{"formula": "amorphous Si3N4 with 4.3 NH2 and 4.3 NH per nm²", "case": "band of the N-H stretch of weakly hydrogen-bonded NH bonded to two Si (one mode per cell), 1.2 nm² cell", "xc": "GGA-PBEsol", "remark": "not checked against measurements; one small patch, and a learned potential made the glass; rough, from few k-points", "infrared intensity (per cell, summed over both in-plane directions) [km/mol]": 520}
{"formula": "tetragonal (P42/nmc) HfO2 with Al on 6.25% of the cation sites and compensating vacancies on 1.56% of the O sites", "case": "clamped to the polar phase's (001) plane at 0% biaxial strain, in its own lowest orientation, one quasi-random Hf30Al2O63 cell", "xc": "r²SCAN+rVV10", "remark": "the tetragonal cell is distorted, and is tetragonal only on average", "effective coordination number of Al": 4.0, "mean bond length of Al [Å]": 1.792, "effective coordination number of Hf": 6.5, "mean bond length of Hf [Å]": 2.124, "effective coordination number of O": 3.1, "mean bond length of O [Å]": 2.096}
{"formula": "reaction Si(OH)2(CH3)(NHSiH3) + H2O → Si(OH)3(CH3) + SiH3(NH2) in aqueous solution", "case": "pure water as a continuum only, non-dissociated solutes at 1 mol/L", "xc": "DLPNO-CCSD(T)/CBS//B3LYP-D4 plus ωB97M-V/SMD solvation", "remark": "checked against only a few measurements", "Gibbs energy of reaction at 25 °C [kJ/mol]": -36.2}
{"formula": "a-HfO2 with a surface OH coverage of 6.7 per nm²", "case": "reaction O-H* + HfCl4 → O-HfCl3* + HCl at a full inhibitor layer of aniline (bound by aniline + OH* → C6H6N* + H2O; 4.2 per nm²), less one molecule per cell,, 1.19 nm² supercell, gas pressure 10 Pa", "xc": "transition-state theory on ωB97M-V//r²SCAN+rVV10", "remark": "not checked against measurements; from a constrained structure, not a true saddle; one patch of a glass that a learned potential made; the top may be a constrained point on the way into the layer; with estimated vibrations", "log10 of the net rate per site in s⁻¹, ignoring competing reactions (150 °C)": 4.1, "log10 of the net rate per site in s⁻¹, ignoring competing reactions (250 °C)": 3.5, "log10 of the net rate per site in s⁻¹, ignoring competing reactions (350 °C)": 2.8}
{"formula": "Cu(001)/Pca2_1-Hf0.5Zr0.5O2(001)/Cu(001) junction in short circuit", "case": "8-cation-layer film, cation-ordered, fcc Cu electrodes strained to the film's lattice, monodomain, sharp interfaces, polarization referenced to the cubic fluorite phase", "xc": "r²SCAN+rVV10", "remark": "not checked against measurements", "out-of-plane electric field in the film (negative if it opposes the polarization) [MV/cm]": 0.4}
{"formula": "otherwise H-covered Si(110)", "case": "reaction GeH4(g) → GeH3* + H* (dissociative adsorption; GeH3 goes to the Si atom and H to the Ge atom) at two bonded surface atoms (bare Si and bare Ge), 1.25 nm² cell", "xc": "r²SCAN+rVV10", "remark": "not checked against measurements", "adsorption energy before reaction (negative if bound) [eV]": -0.38, "reaction energy (from the separated reactants to the product, at the best site found) [eV]": -2.20}
{"formula": "amorphous In-Ga-Zn-O (In:Ga:Zn = 2:3:1)", "case": "O atom (bonded to 2 Ga and 1 Zn; 3.85 Å from the defect) at an O vacancy holding two H (charge 0; as two H on metals; the missing O was bonded to 1 In and 2 Ga; nearest metals Ga at 1.8 Å, In at 2.1 Å, Ga at 2.5 Å, Zn at 3.3 Å and Ga at 3.4 Å)", "xc": "r²SCAN", "remark": "such values missed their lab check; a learned potential made the glass", "quadrupole coupling C_Q of ¹⁷O [MHz]": 5.29, "field-gradient asymmetry η": 0.60}
{"formula": "C on B's site beside P on N's site in free-standing monolayer h-BN", "xc": "rev-vdW-DF2", "remark": "such values missed their lab check", "transition level above valence band (+1/0) [eV]": 1.78, "transition level relative to the vacuum level (+1/0) [eV]": -4.19, "transition level above valence band (0/-1) [eV]": 4.43, "transition level relative to the vacuum level (0/-1) [eV]": -1.54}
{"formula": "bare W(110)", "case": "reaction Ru(dmbd)(CO)3 → C9H9O3Ru* + H* (by C-H scission; Ru(dmbd)(CO)3 = tricarbonyl(2,3-dimethylbutadiene)ruthenium), 1.13 nm² cell", "xc": "r²SCAN+rVV10", "remark": "not checked against measurements", "reaction energy (from the separated reactants to the adsorbed products) [eV]": -5.79}
{"formula": "amorphous In-Ga-Zn-O (In:Ga:Zn = 1:1:2)", "case": "Ga atom (bonded to 4 O at 1.80 to 1.88 Å), pristine, quenched model 1", "xc": "HSE06 on r²SCAN geometries", "remark": "such values missed their lab check; a learned potential made the glass", "quadrupole coupling C_Q of ⁷¹Ga [MHz]": 20.4}
{"formula": "one Mg atom on a substrate-free 1H-WSe2 single layer with an isolated Se vacancy in the upper atomic plane of Se", "xc": "rev-vdW-DF2 on r²SCAN+rVV10 geometries", "remark": "the same calculation in r2SCAN+rVV10 missed its lab check; the top is a crossing of two electronic states", "energy relative to the free atom (at the transition state for passing through) [eV]": 3.54, "energy relative to an adatom on the pristine sheet (at the transition state for passing through) [eV]": 3.79}
{"formula": "polar orthorhombic (Pca21) ZrO2 with Si on 6.25% of the cation sites", "case": "film constrained in plane to the (001) net of the polar phase, biaxially strained by -2%, own lowest-energy orientation, alloy modeled by one Zr30Si2O64 SQS", "xc": "HSE06 on r²SCAN+rVV10 geometries", "remark": "not checked against measurements", "energy relative to the polar Pca21 film [meV per formula unit]": -1.3}
{"formula": "Cl* adlayer on NiSi(010) (Ni/Si termination, b < a < c)", "case": "slab cell with a surface area of 1.16 nm²", "xc": "rev-vdW-DF2", "work function (11.3 per nm²) [eV]": 5.73, "mean Bader charge per adsorbate (11.3 per nm²) [e]": -0.59}
{"formula": "host Hf-O bond close to the interface of an amorphous HfO2 film on amorphous In3GaZn2O8", "case": "0.8 Å into the amorphous HfO2 from interface 1, total charge 0, reaction: Hf-O + H2 → Hf-H + H-O", "xc": "HISS", "remark": "one path at one site in one model; not checked against measurements", "forward barrier [eV]": 0.59, "reverse barrier [eV]": 0.50, "reaction energy (final less initial state) [eV]": 0.08}
{"formula": "rutile TiO2–GeO2 with (110) superlattice ordering", "case": "2 and 2 cation planes in turn, stress-free, space group Pmma, the ideal rutile cell's axes a ≤ b, single domain at 0 K and fixed strain", "xc": "GGA-PBEsol", "remark": "the same calculation in r2SCAN+rVV10 missed its lab check; the soft mode is very sensitive to the pseudopotentials; undoped rutile TiO2 comes out much too soft", "mean static permittivity": 187, "static permittivity normal to the layers": 30.0, "static permittivity along a": 43.3, "static permittivity along b": 43.3, "static permittivity along c": 474}
{"formula": "HfPtAl", "sg": "P-62m", "case": "r2SCAN structure", "xc": "r²SCAN + Boltzmann transport with a constant mean free path", "remark": "not checked against measurements", "transverse orbital magnetoresistance Δρ/ρ (averaged over three axes, with field times mean free path at 100 T nm) [%]": 0.79, "transverse orbital magnetoresistance Δρ/ρ (averaged over three axes, with field times mean free path at 1000 T nm) [%]": 27, "longitudinal orbital magnetoresistance Δρ/ρ (averaged over three axes, with field times mean free path at 100 T nm) [%]": 0.35, "longitudinal orbital magnetoresistance Δρ/ρ (averaged over three axes, with field times mean free path at 1000 T nm) [%]": 9.5}
{"formula": "YF → Y + F (gas phase)", "xc": "CCSD(T)//ωB97X-D3(BJ)", "remark": "not checked against measurements; an atom's spin-orbit lowering may be too small", "bond dissociation energy at 0 K [eV]": 7.00}
{"formula": "one Sc atom on free-standing monolayer 1H-TaS2 with one S vacancy in the upper face", "xc": "rev-vdW-DF2", "remark": "the same calculation in r2SCAN+rVV10 missed its lab check", "energy relative to the free atom (at the transition state for passing through) [eV]": -2.85, "energy relative to bulk Sc (at the transition state for passing through) [eV]": 1.27, "energy relative to an adatom on the pristine sheet (at the transition state for passing through) [eV]": 3.56}
{"formula": "N on O's site in amorphous InGaZnO4 of low density (4.75 g/cm³)", "case": "at an O site originally bonded to Ga at 1.83 Å, Ga at 1.85 Å, Zn at 1.90 Å", "xc": "HSE06 (relaxed in HSE06)", "remark": "a learned potential made the glass; not checked against measurements, and a related check on crystals missed; one site in one model; includes a lasting rearrangement of the glass", "effective correlation energy U [eV]": 1.11}
{"formula": "the Si adatom on Zr-terminated CuAl2-type Zr2Si(110)", "case": "ideal cut, lowest-energy termination", "xc": "GGA-PBEsol", "remark": "the same calculation in r2SCAN missed its lab check on pure metals' adatoms; this ideal face wouldn't be stable in equilibrium", "migration barrier (along [001]) [eV]": 1.12, "activation energy of diffusion, formation plus migration (along [001], stoichiometric crystal at 300 °C) [eV]": 1.39, "migration barrier (across [001]) [eV]": 1.12, "activation energy of diffusion, formation plus migration (across [001], stoichiometric crystal at 300 °C) [eV]": 1.39}
{"formula": "the gas-phase oxidative addition Co(CO)3 + HCl → CoHCl(CO)3", "xc": "transition-state theory with Eckart tunneling on ωB97M-V//ωB97X-D3(BJ)", "remark": "this method missed its lab check on rates; overstated, as the saddle lies below the reactants; may be far slower at low pressure", "log10 of the rate constant in cm³ molecule⁻¹ s⁻¹ (100 °C, high-pressure limit)": -11.5, "log10 of the rate constant in cm³ molecule⁻¹ s⁻¹ (200 °C, high-pressure limit)": -11.6, "log10 of the rate constant in cm³ molecule⁻¹ s⁻¹ (300 °C, high-pressure limit)": -11.6, "log10 of the rate constant in cm³ molecule⁻¹ s⁻¹ (400 °C, high-pressure limit)": -11.6}
{"formula": "GaSb", "case": "silicon dopant on an antimony site (Si_{Sb}), q = -1", "xc": "GGA-PBEsol", "remark": "the host's gap nearly or wholly closes in this functional", "stretching force constant between Si and Ga (the 4 nearest Ga) [eV/Å²]": 6.2}
{"formula": "α-cristobalite SiO2(101) with 4.9 single Si-OH groups per nm²", "case": "etch step (*O)2SiF2 + HF(g) + HF(g) → (*O)SiF3 + *OH + HF(g) (HF breaking the Si-O back bond, with a second HF as the proton's relay; once the site has reacted with 1 HF), 1.63 nm² slab cell", "xc": "transition-state theory on ωB97M-V//r²SCAN+rVV10", "remark": "r2SCAN+rVV10 missed its lab check on barriers; a higher saddle may lie on the way", "log10 of the rate constant of crossing the barrier in s⁻¹ (from the adsorbed state, 25 °C)": -12.2, "log10 of the rate constant of crossing the barrier in s⁻¹ (from the adsorbed state, 250 °C)": -2.0, "log10 of the rate constant of crossing the barrier in s⁻¹ (from the adsorbed state, 600 °C)": 3.3}
{"formula": "gas-phase reaction C6H5NH2 + cyclo[OSiH2OSiH2OSiH2OSiH2] → C6H5NHSiH2OSiH2OSiH2OSiH2OH", "case": "second reactant: a molecular model of a siloxane ring of four Si; surface modeled: silica", "xc": "transition-state theory with Eckart tunneling on r²SCAN-D4//ωB97X-D3(BJ)", "remark": "not checked against measurements", "log10 of the rate constant in cm³ molecule⁻¹ s⁻¹ (100 °C, high-pressure limit)": -33.5, "log10 of the rate constant in cm³ molecule⁻¹ s⁻¹ (200 °C, high-pressure limit)": -29.8, "log10 of the rate constant in cm³ molecule⁻¹ s⁻¹ (300 °C, high-pressure limit)": -27.4, "log10 of the rate constant in cm³ molecule⁻¹ s⁻¹ (400 °C, high-pressure limit)": -25.6}